First-principles data

SnTe2S6 in R-3 by the RPA on formation and cohesion (on PBEsol's orbitals) → RPA atomization energy per atom 2.72 eV atom⁻¹
Cs2FeInF6 in Fm-3m by r2SCAN → mean atomic volume 19.2 Å³ per atom